Q: What does r2SCAN with HSE06 band edges give for a strontium antisite on the zirconium site in Sr2Zr7O16 (R-3, rhombohedral) (18f site at (0.0, 0.37, 0.89), most favorable growth conditions for the defect) (remark: further charges may be stable)?
A: The formation energy with Fermi level in mid gap is 0.85 eV.

Q: What does r2SCAN+rVV10 with HSE06 band edges give for a vacant sulfur site in 3R-MoS2 (R3m, rhombohedral) (Wyckoff 3a (0, 0, 0.42), at the chemical potential limit that most favors the defect)?
A: The formation energy with Fermi level in mid gap is 1.64 eV.

Q: What does r2SCAN with HSE06 band edges give for a hydrogen interstitial in ZnV2O6 (Pbcn, orthorhombic) (growth conditions giving the lowest defect formation energy)?
A: The formation energy with Fermi level in mid gap is -0.43 eV.

Task: estimate the r2SCAN with HSE06 band edges result for a scandium antisite on the indium site in Ag2ScInO4 (P-3m1, trigonal) (in equilibrium with the host's decomposition products).
Answer: formation energy with Fermi level in mid gap 0.15 eV

Task: estimate the r2SCAN with HSE06 band edges result for a tantalum antisite on the indium site in double perovskite Ba2InTaO6 (growth conditions giving the lowest defect formation energy) (remark: further charges may be stable).
Answer: formation energy with Fermi level in mid gap -1.02 eV

Q: What does r2SCAN with HSE06 band edges give for substitutional fluorine on the oxygen site in kyanite-type Al2GeO5 (2i site, fractional coordinates 0.32, 0.12, 0.32, growth regime where this defect forms most readily)?
A: The formation energy with Fermi level in mid gap is 0.75 eV.

Task: estimate the r2SCAN+rVV10 with HSE06 band edges result for substitutional potassium on the barium site in BaLaAgSe2S (Cmcm, orthorhombic) (growth conditions giving the lowest defect formation energy) (remark: further charges may be stable).
Answer: formation energy with Fermi level in mid gap -0.08 eV

Q: What does r2SCAN with HSE06 band edges give for F on O's site in BaMg3(CO3)4 (R32) (site 9e at 0.87 0 0.5, in the growth that favours it most)?
A: The formation energy with Fermi level in mid gap is 2.20 eV.

Q: What does r2SCAN with HSE06 band edges give for a germanium antisite on the copper site in BaCu6Ge2S8 (Pbcm, orthorhombic) (Wyckoff 8e, fractional coordinates (0.44, 0.59, 0.55), defect formation energy minimized over allowed chemical potentials)?
A: The formation energy with Fermi level in mid gap is 1.30 eV.

Task: estimate the r2SCAN with HSE06 band edges result for substitutional carbon on the phosphorus site in YP5 (P21/m, monoclinic) (4f position, fractional coordinates 0.38, 0.59, 0.05, optimal growth conditions for forming this defect).
Answer: formation energy with Fermi level in mid gap 2.27 eV

Task: estimate the r2SCAN with HSE06 band edges result for a vacant oxygen site in MgCoBO4 (Pnma, orthorhombic) (Wyckoff position 4c at (0.05, 0.25, 0.74), growth conditions giving the defect its lowest formation energy) (remark: further charges may be stable).
Answer: formation energy with Fermi level in mid gap 2.47 eV

Task: estimate the r2SCAN with HSE06 band edges result for Ni on Ta's site in Sr2InTaO6 (P21/c) (in the growth that favours it most).
Answer: formation energy with Fermi level in mid gap 0.34 eV

Q: What does r2SCAN with HSE06 band edges give for a vacant oxygen site in Bi3NbO7 (P-1, triclinic) (2i site, fractional coordinates 0.28, 0.04, 0.43, growth regime where this defect forms most readily) (remark: further charges may be stable; By its imaginary polar vibration the perfect crystal would distort at 0 K, and these numbers are for the undistorted form)?
A: The formation energy with Fermi level in mid gap is 0.17 eV.

Task: estimate the r2SCAN with HSE06 band edges result for a hydrogen interstitial in AgCuHgGeS4 (I-4, tetragonal) (growth conditions giving the lowest defect formation energy).
Answer: formation energy with Fermi level in mid gap 1.05 eV

Q: What does r2SCAN with HSE06 band edges give for a hydrogen interstitial in Mg3Nb6O11 (P-3m1, trigonal) (growth conditions giving the lowest defect formation energy) (remark: further charges may be stable)?
A: The formation energy with Fermi level in mid gap is 0.20 eV.

Q: What does r2SCAN+rVV10 with HSE06 band edges give for substitutional oxygen on the phosphorus site in monoclinic GeP (4i site, fractional coordinates 0.34, 0, 0.32, growth regime where this defect forms most readily) (remark: further charges may be stable)?
A: The formation energy with Fermi level in mid gap is 1.94 eV.